First-principles data

formula  symmetry  functional  remark  highest-frequency Γ mode without LO–TO splitting [cm-1]
Co6Hf7  R-3m  MACE-MPA-0 (machine-learned potential)  without LO-TO splitting  209